First-principles data

With r2SCAN, we obtain for the (30-31)[1-210] symmetric tilt grain boundary in AlB2-type TiB2 a closest B-B approach of 1.71 Å, a minimum B-Ti distance of 2.17 Å and a closest Ti-Ti approach of 2.75 Å.